hybrid DFT (HSE06) run on CLa₈O₂₆Si₅Sr₂ (P1) finished: calculated least direct gap = 6.50 eV, calculated band gap with spin-orbit coupling = 6.50 eV
hybrid DFT (HSE06) run on Ag₃Ga₃Hg₂Te₈ (P4̄) finished: calculated least direct gap = 0.81 eV, calculated band gap with spin-orbit coupling = 0.56 eV
hybrid DFT (HSE06) run on In₂O₅Sn (Cmc2₁) finished: calculated least direct gap = 2.96 eV, calculated band gap with spin-orbit coupling = 2.75 eV, density = 6.34 g/cm³, energy above competing phases = 44 meV/atom
hybrid DFT (HSE06) run on Cs₂Pt₃Se₄ (Fmmm) finished: calculated least direct gap = 2.31 eV, calculated band gap with spin-orbit coupling = 2.14 eV